DFT results

We ran DFT (PBEsol) on neutral V_{Y} in YScB₂O₆ [#148] (supercell of 40 atoms) and found that its net μ_spin per cell is 3 μB and its largest local magnetic moment (spin contribution) is 0.264 μB.